Calculated properties

r2SCAN gives NbZrCN (space group P4/mmm) a density of states at the Fermi level of 0.340 states/eV per atom and a mean Fermi velocity of 8.159 10⁵ m/s.